## low-cristobalite SiO2(101) (single-silanol coverage: 4.9 nm⁻²), band of the O-H stretch of hydrogen-bonded OH bonded to Ge (the lower in wavenumber of 2 such; one mode per cell) at the reacting site after the step Ge-O-H* + Hf(NMe2)4 → Ge-O-Hf(NMe2)3* + HNMe2 (earlier: GeCl4 binds at O-H and loses Cl as HCl, then H2O replaces the grafted group's Cl with OH, releasing HCl (three times)), supercell cross-section 1.6 nm²
r2SCAN+rVV10 results
remark: such values missed their lab check in r2SCAN+rVV10; the product may have lower forms; rough for a hydrogen-bonded group
ν_anh (Morse estimate): 2883 cm⁻¹